With DFT-r2SCAN, we obtain for orthorhombic Ca$_3$Ni$_3$Ga$_8$ (Immm) a nearest neighbours (Ni–Ga) of 2.42 Å and a nearest neighbours (Ca–Ga) of 3.01 Å. Calculations on tetragonal Ca$_2$Pd$_4$As$_3$ (I$\bar{4}$m2) with DFT-r2SCAN yield a volume of 20 Å³ per atom. Calculations on monoclinic RbYCuSe$_3$ (P2$_1$/m) with DFT-HSE06 yield a theoretical band gap of 0.0 eV. Calculations on cubic Zr$_6$PdGa (Pm$\bar{3}$) with DFT-r2SCAN yield a permittivity at 633 nm (ε1) of -21 and a permittivity at 633 nm (ε2) of 27. With r2SCAN+rVV10, we obtain for FrCeCuTe3 (Cmcm) an energy of formation of -1.1 eV per atom. With DFT-r2SCAN, we obtain for MgPd12In3 (P4/mmm) an electrons per atom (filled shells, Pd 4d) of 9.4, a band centre from the Fermi level (filled shells, Pd 4d) of -2.49 eV, an electrons per atom (filled shells, In 5s) of 1.1, a band centre from the Fermi level (filled shells, In 5s) of -5.96 eV, an electrons per atom (filled shells, In 5p) of 1.9 and a band centre from the Fermi level (filled shells, In 5p) of -3.62 eV. Calculations on tetragonal Ba$_2$CuAu$_4$Ga$_3$ (P$\bar{4}$m2) with DFT-r2SCAN yield a states at the Fermi level of 0.53 per eV per atom. With DFT-r2SCAN, we obtain for orthorhombic RhGaGe$_2$ (Cmcm) an electrons per atom (filled shells, Rh 4d) of 8.3, a band centre from the Fermi level (filled shells, Rh 4d) of -3.54 eV, an electrons per atom (filled shells, Ga 4s) of 1.3, a band centre from the Fermi level (filled shells, Ga 4s) of -6.15 eV, an electrons per atom (filled shells, Ga 4p) of 1.7 and a band centre from the Fermi level (filled shells, Ga 4p) of -4.87 eV. With r2SCAN with spin–orbit coupling, we obtain for CsRb2Mg2Cl7 (I4/mmm) a valence spin splitting of 0.00 meV, a valence spin splitting coefficient α of 0.00 eV Å, a conduction spin splitting of 0.00 meV and a conduction spin splitting coefficient α of 0.00 eV Å. Calculations on HoFeSi (P4/nmm) with DFT-r2SCAN yield a volume of 18 Å³ per atom. Calculations on Mg9Si5 (R32) with r2SCAN with spin–orbit coupling yield a valence spin splitting of 0.00 meV and a conduction spin splitting of 1 meV. Calculations on SrCaMnTe3 (Cmcm) with r2SCAN+rVV10 yield a mean Bader basin volume (Sr) of 21.2 Å³, a mean Bader basin volume (Ca) of 14.4 Å³, a mean Bader basin volume (Mn) of 16.0 Å³ and a mean Bader basin volume (Te) of 46.4 Å³.